Within HSE06 + SOC, negative charge carriers (e⁻) in Cu1 P10 (space group P-1) is found to have a Seebeck coefficient at 300 K (doping 1e+21 per cm³) of -35 μV/K.
Within HSE06 + SOC, valence-band holes in Ga2 Ir1 (space group Cmcm) is found to have a Seebeck coefficient at 300 K (doping 1e+21 per cm³) of 0 μV/K.
Negative charge carriers (e⁻) in epsilon-bismuth sesquioxide (space group Pccn) was studied in HSE06 + SOC, where its Seebeck coefficient at 300 K (doping 1e+21 per cm³) equals -35 μV/K.
Within HSE06 + SOC, valence-band holes in Ag1 Ge1 Li2 (space group R-3m) is found to have a Seebeck coefficient at 300 K (doping 1e+21 per cm³) of 3 μV/K.
Within HSE06 + SOC, electrons in Li2CeP2 (space group P-3m1) (remark: The electrons are so heavy that they may hop rather than move in bands, which the calculation assumes) is found to have a Seebeck coefficient at 300 K (doping 1e+18 per cm³) of -748 μV/K, a Seebeck coefficient at 300 K (doping 1e+19 per cm³) of -550 μV/K, a Seebeck coefficient at 300 K (doping 1e+20 per cm³) of -354 μV/K and a Seebeck coefficient at 300 K (doping 1e+21 per cm³) of -175 μV/K.
Electrons in BaThBr6 (space group Pmma) was studied in HSE06 + SOC, where its Seebeck coefficient at 300 K (doping 1e+21 per cm³) equals -42 μV/K.
Within HSE06 + SOC, valence-band holes in Mg1 Na2 Pb1 (space group P63/mmc) is found to have a Seebeck coefficient at 300 K (doping 1e+18 per cm³) of 4 μV/K and a Seebeck coefficient at 300 K (doping 1e+21 per cm³) of 18 μV/K.
Within HSE06 + SOC, valence-band holes in As1 Ca1 N1 Sr2 (space group Imma) is found to have a Seebeck coefficient at 300 K (doping 1e+18 per cm³) of 376 μV/K, a Seebeck coefficient at 300 K (doping 1e+19 per cm³) of 192 μV/K, a Seebeck coefficient at 300 K (doping 1e+20 per cm³) of 81 μV/K and a Seebeck coefficient at 300 K (doping 1e+21 per cm³) of 44 μV/K.
Electrons in Cu2HfTe3 (space group C2/m) was studied in HSE06 + SOC, where its Seebeck coefficient at 300 K (doping 1e+21 per cm³) equals -18 μV/K.
Negative charge carriers (e⁻) in Au1 Cd1 Rb1 S2 (space group Pcca) was studied in HSE06 + SOC, where its Seebeck coefficient at 300 K (doping 1e+21 per cm³) equals -28 μV/K.
Valence-band holes in Bi1 In1 S2 (space group C2/c) was studied in HSE06 + SOC, where its Seebeck coefficient at 300 K (doping 1e+18 per cm³) equals -1 μV/K, its Seebeck coefficient at 300 K (doping 1e+19 per cm³) equals -1 μV/K and its Seebeck coefficient at 300 K (doping 1e+21 per cm³) equals -2 μV/K.
Valence-band holes in Ba1 Pd2 S4 (space group P21/m) was studied in HSE06 + SOC, where its Seebeck coefficient at 300 K (doping 1e+18 per cm³) equals 663 μV/K, its Seebeck coefficient at 300 K (doping 1e+19 per cm³) equals 464 μV/K, its Seebeck coefficient at 300 K (doping 1e+20 per cm³) equals 267 μV/K and its Seebeck coefficient at 300 K (doping 1e+21 per cm³) equals 88 μV/K.
Within HSE06 + SOC, valence-band holes in L21 Fe2TiSi is found to have a Seebeck coefficient at 300 K (doping 1e+18 per cm³) of 518 μV/K, a Seebeck coefficient at 300 K (doping 1e+19 per cm³) of 323 μV/K, a Seebeck coefficient at 300 K (doping 1e+20 per cm³) of 148 μV/K and a Seebeck coefficient at 300 K (doping 1e+21 per cm³) of 41 μV/K.
Negative charge carriers (e⁻) in thorium(IV) silicate (ThSiO4) (space group P21/c) was studied in HSE06 + SOC (remark: The electrons are so heavy that they may hop rather than move in bands, which the calculation assumes), where its Seebeck coefficient at 300 K (doping 1e+18 per cm³) equals -757 μV/K, its Seebeck coefficient at 300 K (doping 1e+19 per cm³) equals -558 μV/K, its Seebeck coefficient at 300 K (doping 1e+20 per cm³) equals -360 μV/K and its Seebeck coefficient at 300 K (doping 1e+21 per cm³) equals -166 μV/K.
Electrons in 51R-SiC (space group R3m) was studied in r2SCAN + SOC, where its Seebeck coefficient at 300 K (doping 1e+18 per cm³) equals -522 μV/K, its Seebeck coefficient at 300 K (doping 1e+19 per cm³) equals -326 μV/K, its Seebeck coefficient at 300 K (doping 1e+20 per cm³) equals -148 μV/K and its Seebeck coefficient at 300 K (doping 1e+21 per cm³) equals -39 μV/K.
Within r2SCAN + SOC, electrons in Ba4Bi2O (space group P21/m) (remark: The undoped crystal's own electrons and holes change the coefficient by 10 μV/K or more up to 10¹⁹ per cm³ at 900 K, and the second set's often at heavier doping and lower temperature too. Those values hang on the gap, and on giving electrons and holes the same relaxation time. r2SCAN usually makes a gap too narrow. HSE06 gives these bands a gap of 0.61 eV) is found to have a Seebeck coefficient at 300 K (doping 1e+21 per cm³) of -18 μV/K.
Within HSE06 + SOC, valence-band holes in Ge2 S5 Sb2 (space group P-3m1) is found to have a Seebeck coefficient at 300 K (doping 1e+18 per cm³) of -7 μV/K and a Seebeck coefficient at 300 K (doping 1e+21 per cm³) of 19 μV/K.
Within HSE06 + SOC, negative charge carriers (e⁻) in trisodium hexachlororhodate (Na3RhCl6) (space group P-31c) is found to have a Seebeck coefficient at 300 K (doping 1e+21 per cm³) of -124 μV/K.
Within HSE06 + SOC, valence-band holes in Ba3 O9 Sn2 Ti1 (space group P-3m1) is found to have a Seebeck coefficient at 300 K (doping 1e+18 per cm³) of 730 μV/K, a Seebeck coefficient at 300 K (doping 1e+19 per cm³) of 532 μV/K, a Seebeck coefficient at 300 K (doping 1e+20 per cm³) of 336 μV/K and a Seebeck coefficient at 300 K (doping 1e+21 per cm³) of 150 μV/K.
Holes in KNOF2 (space group Pnma) was studied in HSE06 + SOC (remark: The holes are so heavy that they may hop rather than move in bands, which the calculation assumes), where its Seebeck coefficient at 300 K (doping 1e+18 per cm³) equals 878 μV/K, its Seebeck coefficient at 300 K (doping 1e+19 per cm³) equals 680 μV/K, its Seebeck coefficient at 300 K (doping 1e+20 per cm³) equals 481 μV/K and its Seebeck coefficient at 300 K (doping 1e+21 per cm³) equals 282 μV/K.
Negative charge carriers (e⁻) in stetindite (cerium(IV) orthosilicate) was studied in HSE06 + SOC (remark: The electrons are so heavy that they may hop rather than move in bands, which the calculation assumes), where its Seebeck coefficient at 300 K (doping 1e+18 per cm³) equals -843 μV/K, its Seebeck coefficient at 300 K (doping 1e+19 per cm³) equals -644 μV/K, its Seebeck coefficient at 300 K (doping 1e+20 per cm³) equals -446 μV/K and its Seebeck coefficient at 300 K (doping 1e+21 per cm³) equals -248 μV/K.
Negative charge carriers (e⁻) in Hg5 S1 Te4 (space group R3m) was studied in r2SCAN + SOC (remark: The undoped crystal's own electrons and holes change the coefficient by 10 μV/K or more up to 10¹⁹ per cm³ at 300 K, up to 10²⁰ at 600 K and up to 10²⁰ at 900 K, and the second set's often at heavier doping and lower temperature too. Those values hang on the gap, and on giving electrons and holes the same relaxation time. r2SCAN usually makes a gap too narrow), where its Seebeck coefficient at 300 K (doping 1e+18 per cm³) equals -4 μV/K.
Negative charge carriers (e⁻) in Ca1 Sr2 Te3 (space group P-3m1) was studied in HSE06 + SOC, where its Seebeck coefficient at 300 K (doping 1e+18 per cm³) equals -477 μV/K, its Seebeck coefficient at 300 K (doping 1e+19 per cm³) equals -282 μV/K, its Seebeck coefficient at 300 K (doping 1e+20 per cm³) equals -111 μV/K and its Seebeck coefficient at 300 K (doping 1e+21 per cm³) equals -28 μV/K.
Valence-band holes in lithium hexafluorobismuthate (LiBiF6) (space group R-3) was studied in HSE06 + SOC (remark: The holes are so heavy that they may hop rather than move in bands, which the calculation assumes), where its Seebeck coefficient at 300 K (doping 1e+18 per cm³) equals 859 μV/K, its Seebeck coefficient at 300 K (doping 1e+19 per cm³) equals 660 μV/K, its Seebeck coefficient at 300 K (doping 1e+20 per cm³) equals 462 μV/K and its Seebeck coefficient at 300 K (doping 1e+21 per cm³) equals 263 μV/K.
Within r2SCAN + SOC, negative charge carriers (e⁻) in Ca4 O10 Ti3 (space group Pbca) is found to have a Seebeck coefficient at 300 K (doping 1e+18 per cm³) of -561 μV/K, a Seebeck coefficient at 300 K (doping 1e+19 per cm³) of -365 μV/K, a Seebeck coefficient at 300 K (doping 1e+20 per cm³) of -179 μV/K and a Seebeck coefficient at 300 K (doping 1e+21 per cm³) of -39 μV/K.
Within HSE06 + SOC, negative charge carriers (e⁻) in B1 Hf1 Rh3 (space group Pm-3m) is found to have a Seebeck coefficient at 300 K (doping 1e+18 per cm³) of -42 μV/K.
Within HSE06 + SOC, holes in clinopyroxene CaZnGe2O6 (space group C2/c) is found to have a Seebeck coefficient at 300 K (doping 1e+18 per cm³) of 695 μV/K, a Seebeck coefficient at 300 K (doping 1e+19 per cm³) of 496 μV/K, a Seebeck coefficient at 300 K (doping 1e+20 per cm³) of 300 μV/K and a Seebeck coefficient at 300 K (doping 1e+21 per cm³) of 119 μV/K.
Within HSE06 + SOC, holes in LiH2C5O4 (space group P-1) (remark: The holes are so heavy that they may hop rather than move in bands, which the calculation assumes) is found to have a Seebeck coefficient at 300 K (doping 1e+18 per cm³) of 739 μV/K, a Seebeck coefficient at 300 K (doping 1e+19 per cm³) of 540 μV/K, a Seebeck coefficient at 300 K (doping 1e+20 per cm³) of 342 μV/K and a Seebeck coefficient at 300 K (doping 1e+21 per cm³) of 142 μV/K.
Within r2SCAN + SOC, negative charge carriers (e⁻) in Ge3 S14 Y6 (space group P3) is found to have a Seebeck coefficient at 300 K (doping 1e+21 per cm³) of -42 μV/K.
Within HSE06 + SOC, negative charge carriers (e⁻) in Ba2 Ni3 O8 (space group C2/m) is found to have a Seebeck coefficient at 300 K (doping 1e+18 per cm³) of -693 μV/K, a Seebeck coefficient at 300 K (doping 1e+19 per cm³) of -494 μV/K, a Seebeck coefficient at 300 K (doping 1e+20 per cm³) of -297 μV/K and a Seebeck coefficient at 300 K (doping 1e+21 per cm³) of -112 μV/K.
Valence-band holes in As4 Hg1 In4 Se1 (space group R3m) was studied in r2SCAN + SOC (remark: The undoped crystal's own electrons and holes change the coefficient by 10 μV/K or more up to 10¹⁹ per cm³ at 300 K, up to 10¹⁹ at 600 K and up to 10²⁰ at 900 K, and the second set's often at heavier doping and lower temperature too. Those values, of which some even have their sign reversed, hang on the gap, and on giving electrons and holes the same relaxation time. r2SCAN can close a real gap), where its Seebeck coefficient at 300 K (doping 1e+18 per cm³) equals -2 μV/K.
Within r2SCAN + SOC, holes in AlTi4N3 (space group P63/mmc) (remark: The undoped crystal's own electrons and holes change the coefficient by 10 μV/K or more up to 10²¹ per cm³ at 300 K, up to 10²¹ at 600 K and up to 10²¹ at 900 K, and the second set's often at heavier doping and lower temperature too. Those values, of which some even have their sign reversed, hang on the overlap, and on giving electrons and holes the same relaxation time. r2SCAN can close a real gap. HSE06 gives these bands no gap) is found to have a Seebeck coefficient at 300 K (doping 1e+18 per cm³) of -8 μV/K, a Seebeck coefficient at 300 K (doping 1e+19 per cm³) of -7 μV/K and a Seebeck coefficient at 300 K (doping 1e+20 per cm³) of -4 μV/K.